Crystal; Space group; Method; Remark; Result; experimental value
MgB2C2; Pbcn; diffusion Monte Carlo on cohesion (with LDA's fixed nodes, against r²SCAN+rVV10); -; correction by diffusion Monte Carlo to the cohesive energy -0.21 eV per atom; -
V2SiSe5; Cm; r²SCAN+rVV10; -; "density 4.98 g/cm³; energy above competing phases 38 meV/atom; cohesive energy 4.31 eV/atom; states at Fermi level 0.26 per eV per atom"; -
K5Ag6TbCu2F32; P2; an optimally tuned hybrid (PBE-based); 4f levels left out; "calculated excess of the least direct gap over the band gap, by the optimally tuned hybrid 0.00 eV; tuned share of exact exchange at short range 35.8 %; spread of the Wannier function that it's tuned on 0.54 Å²"; -
Cs8AuTl6In5; R-3c; r²SCAN+rVV10; -; bulk modulus 14 GPa; -
rock-salt CaO; Fm-3m; the RPA on formation and cohesion (on r²SCAN's orbitals); -; "formation energy by the RPA -3.24 eV per atom; cohesive energy by the RPA 5.24 eV per atom"; formation enthalpy = -635.1 kJ/mol, or -3.291 eV/atom (cubic, 298 K), cohesive energy = 253.9 kcal/mol (experimental atomization energy per formula unit)
Mn5TeCl9; P21/c; HSE06; -; calculated band gap 0.75 eV; -
Cs4SnTe4; P-43m; r²SCAN+rVV10; -; "density 4.37 g/cm³; energy above competing phases 66 meV/atom; cohesive energy 2.86 eV/atom"; -
CaMn3Cu2; P6/mmm; r²SCAN; -; "density 5.33 g/cm³; energy above competing phases 129 meV/atom; cohesive energy 3.24 eV/atom; states at Fermi level 0.63 per eV per atom"; -